Simulation summary

| formula | case | functional | longest intra-adsorbate Ru-C bond length [Å] | maximum C-C bond length within the adsorbate [Å] |
|---|---|---|---|---|
| Ru(C6H6)(chd) adsorbed on Al-terminated RuAl(100) precovered with 1.2 chd per nm² | 1.61 nm² cell, chd: 1,3-cyclohexadiene | rev-vdW-DF2 | 2.26 | 1.54 |